crystal & space group & system & functional & remark & result \\
\hline
BiLa₂S & P6₃/mmc & - & DFT (r2SCAN) & - & mean atomic volume 31 Å^3/atom \\
In₂Sr & P6₃/mmc & - & DFT (r2SCAN) & - & mean atomic volume 30 Å^3/atom \\
In₂O₅Ru & P3̄c1 & - & DFT (r2SCAN) & the magnetic order is undecided & energy gain of the FM state over the most stable alternative spin configuration -0.1 meV per magnetic atom \\
CuNiSc₂ & P2₁/m & (1 0 1)-oriented surface, NM calculation & DFT (r2SCAN) & - & surface energy γ 1.4 J m-2 \\